Calculated properties

YPdAs [P6$_3$mc] by PBEsol -> minimum optical phonon frequency ω$_{min}$ at the Γ point (imaginary modes negative) 84.99 cm-1